First-principles data

We ran MACE-MPA-0 (machine-learned potential) on NiRhSiGe$_3$ (space group #8) and found that its RhNiSi$_4$–RhNiGe$_4$ mixing energy (R$\bar{3}$m endmembers as reference) is 16.92 meV/atom.